Q: What does r²SCAN+U give for Ca5MgMn2As2F10 [R-3m]?
A: The energy of formation is -3.24 eV/atom.

Task: estimate the r²SCAN+rVV10 result for W3S7 [P6_3cm].
Answer: calculated least direct gap 1.62 eV